DFT results

SnSSe (P21/m) by LDA (remark: doubtful: it includes the strain energy of another functional's geometry) -> E_f -0.43 eV/atom
ScAu2In, (110) slab, approximately 7 Å thick, with Li on the outermost Au sites by r2SCAN -> work function Φ 3.83 eV